Calculated properties

When a nanosheet of Ag2TeI6 (P-31m) (1 layer) is calculated with rVV10, the conduction band minimum below the vacuum level is 4.6 eV. When the RbMgRhCl6 (11-20) surface (P312) (12.5 Å film) is calculated with PBEsol, the conduction band minimum below the vacuum level is 5.6 eV. We ran HISS on the ordered Mg0.25Zn0.75O (100) surface (I4/mmm) (8.5 Å film) and found that its conduction band minimum below the vacuum level is 2.5 eV. When the Pb2CdSSe2 (110) surface (I4mm) (11.9 Å film) is calculated with r²SCAN, the conduction band minimum below the vacuum level is 3.8 eV.